{"compound": "(1 1 0)-oriented intermetallic Li2PtGa surface", "space_group": "#216", "method": "r²SCAN", "WF [eV]": 3.80}
{"compound": "Zn2Ge3As2Te", "space_group": "#115", "method": "r2SCAN+rVV10", "shear modulus μ [GPa]": 38, "Young's modulus [GPa]": 96}
{"compound": "tetragonal pentatantalum trisilicide", "method": "r²SCAN", "shear modulus μ [GPa]": 146, "Young's modulus [GPa]": 362}
{"compound": "Bi2(SO4)3 (bismuth(III) sulfate)", "space_group": "#148", "method": "r²SCAN", "ΔEf [eV per atom]": -1.44, "experimental value": "Bi2(SO4)3 (phase not stated): formation enthalpy -2544.3 kJ/mol, or -1.5512 eV/atom (298 K)"}
{"compound": "barium hafnium sulfide (BaHf2S4)", "space_group": "#11", "system": "(2 0 1) surface plane", "method": "r²SCAN", "WF [eV]": 2.66}
{"compound": "Cu2InGaO4", "space_group": "P-3m1", "method": "HSE", "total magnetic moment per atom [μB per atom]": 0.00}
{"compound": "strontium magnesium cadmium phosphide (SrMgCdP2)", "space_group": "#14", "method": "GGA-PBEsol", "compression modulus [GPa]": 59}
{"compound": "MnBiSbSeS3", "space_group": "#36", "system": "scheme: MBD-FI, parts: layers", "method": "HSE06+MBD-FI (on r2SCAN+rVV10's structures)", "exfoliation energy E_exf from HSE06 with the MBD-FI dispersion correction [meV Å⁻²]": 22.2}
{"compound": "titanium tantalum nitride (Ti5Ta2N8)", "space_group": "#2", "method": "GGA-PBEsol", "total magnetic moment per atom [μB per atom]": 0.00}
{"compound": "ordered K1.5Na0.5ZrTe3", "space_group": "#12", "method": "r2SCAN+rVV10", "total magnetic moment per atom [μB per atom]": 0.00}
{"compound": "(20-21)-oriented chromium aluminum carbide MAX phase surface", "method": "r²SCAN", "surface energy [J/m²]": 2.05}
{"compound": "LiGe6BF10N6", "space_group": "#4", "method": "r²SCAN", "high-frequency dielectric constant ε∞ (r2SCAN)": 2.76}
{"compound": "hafnium tungsten carbide (HfWC2)", "space_group": "#194", "method": "r²SCAN", "theoretical density [g/cc]": 14.21, "formation energy with respect to competing phases [meV/atom]": 62, "crystal binding energy relative to isolated atoms [eV per atom]": 7.96, "electronic DOS g(EF) [per eV per atom]": 0.09}
{"compound": "lanthanum actinium nitride (LaAcN2)", "space_group": "#8", "system": "(1 0 -1) surface plane", "method": "band alignment in G0W0 (on r2SCAN's bands)", "ionisation energy of the most stable surface (G₀W₀) [eV]": 3.07, "electron affinity from one-shot GW [eV]": 1.60}
{"compound": "TiCoGe", "space_group": "Pnma", "method": "r²SCAN", "compression modulus [GPa]": 158}
{"compound": "BaNi5Ga3", "space_group": "Cmmm", "method": "r²SCAN", "total magnetic moment per atom [μB per atom]": 0.00}